| compound | symmetry | case | method | result | experiment |
|---|---|---|---|---|---|
| HgMg3Te4 | P-43m | external pressure of 8 GPa | r2SCAN meta-GGA | calculated band-gap energy 1.78 eV | - |
| Cu4Ti3 | I4/mmm | - | PET-OMat-S (machine-learned potential) | lowest Γ-point phonon frequency excluding acoustic modes (imaginary reported as negative) 111.4 cm⁻¹ | - |
| AgCuAl2Te4 | I-4 | +1% biaxial strain in the (100) plane | DFT (PBEsol) | lowest Γ-point phonon frequency excluding acoustic modes (imaginary reported as negative) 44.04 cm⁻¹ | - |
| As3IO4 | P4/mmm | - | r2SCAN meta-GGA | density ρ 5.784 g cm⁻³; average nearest-neighbor distance ⟨d_NN⟩ 2.233 Å; cell length a 3.638 Å; cell parameter along the c axis 9.018 Å; average distance from the As site to its first coordination shell 2.149 Å | - |
| In2Rh2Sn | P-3m1 | - | HSEsol | bulk modulus B 150 GPa | - |
| NbSi6W2 | Fmmm | - | r2SCAN meta-GGA | V/N 13.8 Å³/atom | - |
| wurtzite GaN | P63mc | +4.5% shear strain between [0001] and [1-100] | LAK | calculated lowest direct band-gap energy E_dir 2.587 eV | unstrained GaN (P63mc): band gap = 3.4 eV (bulk) |
| 3R-AgAlO2 | - | (10-10) biaxial strain, ε = -1.5% | HSE06 hybrid DFT | calculated lowest direct band-gap energy E_dir 4.092 eV | - |